Computed values

isolated Ti⁰–Ru⁰ atom pair, lowest electronic state found, head-on collision, by centre-of-mass energy; scalar-relativistic PBE0 (remark: not checked against measurements); distance of closest approach (at 1000 eV): 0.587 Å; distance of closest approach (at 3000 eV): 0.4042 Å
aqueous-phase silicon–oxygen bond scission by HF with H₃O⁺ participation in silicon oxynitride modeled as the Si(NHSiH₃)(OSiH₃)(OH)-OSiH₃ cluster, 3 further explicit waters, etchant at 1 mol/L, its parts already together, associative path; r2SCAN-D4/SMD//B3LYP-D4 (remark: this method missed its lab check); Gibbs energy barrier at 25 °C (largest rise from the reactants or any minimum reached first): 47.3 kJ/mol; log10 of the Eyring rate per bond in s⁻¹ (25 °C, 1 mol/L of preassociated etchant): 4.5